compound  space group  method  result
Rb₂TlPbF₆  C2, no. 5  r2SCAN  volume 20 Å³/atom
Y2ScZrO  P4/mmm  r2SCAN  volume 22 Å³/atom
Ta₄FeCo  I422, no. 97  r2SCAN  volume 16 Å³/atom
ordered CaTe₀.₅S₀.₅  P6₃/mmc, no. 194  r2SCAN+rVV10 shifted to the HSE06 gap  refractive index at long wavelengths 2.33; electronic permittivity 5.41; refractive index at 589 nm 2.48; birefringence at long wavelengths 0.015; birefringence at 589 nm 0.005; onset of direct absorption at 1 per μm 3.10 eV
Mn₂Fe  Cm, no. 8  r2SCAN  electrons per atom (filled shells, Mn 3d) 5.7; band centre from the Fermi level (filled shells, Mn 3d) -2.97 eV; electrons per atom (filled shells, Fe 3d) 6.8; band centre from the Fermi level (filled shells, Fe 3d) -2.44 eV
2H-LiTaS2  P63/mmc  r2SCAN  mean Bader charge (Li) 0.89 e; mean Bader charge (Ta) 1.60 e; mean Bader charge (S) -1.25 e
Ti5TaSn2  I4/mmm  r2SCAN  interband ε2 (0.5 eV) 56; interband ε2 (0.75 eV) 41; interband ε2 (1 eV) 32; interband ε2 (1.25 eV) 31; interband ε2 (1.5 eV) 23; interband ε2 (2 eV) 21
RbAg2TaCl8  P-1  r2SCAN+rVV10  calculated least direct gap 1.23 eV; calculated band gap with spin-orbit coupling 1.07 eV
Na₂EuGe₆O₁₄  C2, no. 5  HSE06  calculated least direct gap 0.57 eV
Sc2TiP3  C2/m  r2SCAN  elastic constant (C46) 24.0 GPa
Na₂LiTaS₄  P4̄2m, no. 111  r2SCAN+rVV10  volume 35 Å³/atom
NiPtTe₄  P2/m, no. 10  r2SCAN+rVV10  shear modulus 31.9 GPa; Young's modulus 80.4 GPa; Poisson ratio 0.26; density 8.88 g/cm³; hydrostatic bulk modulus 48.1 GPa; universal anisotropy index 2.1